the bcc Mo(110) / 2 atomic planes of rock-salt TiN(001) / bcc Mo(110) junction, listed from the bottom up, matched at 7:5:7 surface cells, strained by up to 2.6%, each crystal's close-packed rows turned from the last one's by 9° then 9°; r2SCAN (remark: an idealized interface); areal Bader charge density of the bottom Mo 1.0 e/nm²; net Bader charge of the TiN normalised by interface area -2.0 e/nm²; electrons lost per unit area by the upper Mo (Bader analysis, negative if gained) 1.0 e/nm²
the bcc Mo(001) / Al-terminated CsCl-type RuAl(001) junction, listed from the bottom up, strained by up to 2.8%, close-packed rows parallel; r2SCAN (remark: an idealized interface); areal Bader charge density of the bottom Mo -4.1 e/nm²; net Bader charge per area σ_Bader of the upper RuAl 4.1 e/nm²
all-bcc Mo(110)/Ta(110)/Mo(110) junction with 2 atomic layers of Ta, bottom-up layer order, up to 3.1% applied strain, close-packed rows parallel; r2SCAN (remark: an idealized interface); areal Bader charge density of the bottom Mo -2.3 e/nm²; electrons lost per unit area by the Ta (Bader analysis, negative if gained) 4.6 e/nm²; electrons lost per unit area by the upper Mo (Bader analysis, negative if gained) -2.3 e/nm²